At the DFT (PBEsol) level, ordered MgHf$_{0.5}$Zr$_{0.5}$O$_{3}$ in No. 123 shows a calculated band gap of 0.77 eV. According to optB88-vdW, ordered Mo$_{0.25}$W$_{0.75}$ in No. 225 has a volume of 16.0 Å³ per atom. At the PET-MAD-S 1.6 (machine-learned potential) level, Ga$_{2}$PN in No. 115 (under 2 GPa pressure) shows a lowest optical phonon at the zone centre (negative if imaginary) of 138.1 cm⁻¹. According to DFT (PBE), Pd2Ni3Si3As6 in I-43m has a formation energy of 0.00 eV per atom. According to DFT-LDA, ordered Mg$_{0.5}$Zn$_{0.5}$SnO$_{3}$ in No. 146 has a formation energy of -2.15 eV per atom. According to HSE06@PBE, Pb5Ge3O8 in Cm has a calculated band gap of 1.77 eV. According to DFT (PBE), TlCuI$_{3}$ in No. 194 has a volume of 35.6 Å³ per atom. According to DFT (PBE), ordered Cs$_{0.5}$Rb$_{0.5}$I$_{4}$ in No. 7 (-2% (001) biaxial strain) has a lattice constant a of 10.51 Å, a lattice constant b of 8.952 Å, a lattice constant c of 11.80 Å, a density of 4.033 g/cm³, a mean distance to the nearest neighbour of 3.105 Å and a shortest distance from I to its first shell of neighbours of 2.827 Å.